Computed values

Calculations on MgScTi₄Ni₆ in #139 with optB88-vdW yield a N(E) within ~0.4 eV of E_F of 1.052 states/eV per atom. With LDA, we obtain for a neutral aluminum vacancy (site 5 of 5) in Ag₃Al₅ in #1 (supercell of 32 atoms) a N(E) within ~0.4 eV of E_F of 0.339 states/eV per atom. Calculations on a neutral niobium vacancy in VTa₄NbC₆ in #156 (supercell of 48 atoms) with r2SCAN yield a N(E) within ~0.4 eV of E_F of 0.307 states/eV per atom. Calculations on a neutral aluminum vacancy in In₂AlN₂As in #44 (supercell of 30 atoms) with r2SCAN yield a N(E) within ~0.4 eV of E_F of 0.100 states/eV per atom. With r2SCAN, we obtain for a neutral silicon antisite on the zinc site (4-fold site) in Ba₃Zn₄Si₄ in #71 (supercell of 33 atoms) a N(E) within ~0.4 eV of E_F of 0.327 states/eV per atom. With r2SCAN, we obtain for ScCo₆Ge₄Si₂ in #191 a N(E) within ~0.4 eV of E_F of 0.521 states/eV per atom. With PBEsol, we obtain for aluminum substituting for iron in Cu₃FeSe₄ in #215 (1 out of 4) a N(E) within ~0.4 eV of E_F of 0.481 states/eV per atom, a DOS spin polarization near E_F of 42.70 %, a net magnetic moment of the simulation cell (spin only) of 7.023 μB and a maximum local spin moment of 2.397 μB. With HSE12, we obtain for a neutral aluminum vacancy in Zn₃Ga₃Al in #148 (supercell of 28 atoms) a N(E) within ~0.4 eV of E_F of 0.252 states/eV per atom. With MS-B86bl, we obtain for a neutral platinum vacancy (site 1 of 3) in Ca₂Pt₄AgGa₃ in #115 (supercell of 30 atoms) a N(E) within ~0.4 eV of E_F of 0.383 states/eV per atom. Calculations on indium substituting for iron in full-Heusler MnFe₂Si (25% In doping) with TM yield a N(E) within ~0.4 eV of E_F of 0.855 states/eV per atom, a DOS spin polarization near E_F of 3.30 %, a net magnetic moment of the simulation cell (spin only) of 7.764 μB and a maximum local spin moment of 2.929 μB. With LDA, we obtain for Bi substituting for Sb in Ag2GeSbS4 in Pmn21 (1 in 4) a N(E) within ~0.4 eV of E_F of 0.141 states/eV per atom. Calculations on N substituting for Se (next to 1 Sn and 2 V) in VSnS2Se2 in Cm (1 in 12) with r2SCAN+D3(BJ) yield a N(E) within ~0.4 eV of E_F of 0.361 states/eV per atom, a DOS spin polarization near E_F of 58.49 %, a net magnetic moment of the simulation cell (spin only) of 5.019 μB and a maximum local spin moment of 1.353 μB.